DFT results

B6N5P (R3), (0001) plane strained biaxially by -3.6%, remaining dimensions unchanged by PET-OMat-S (machine-learned potential) => elastic strain energy 52.69 meV per atom, mean in-plane stress σ∥ (positive = tensile) -36.81 GPa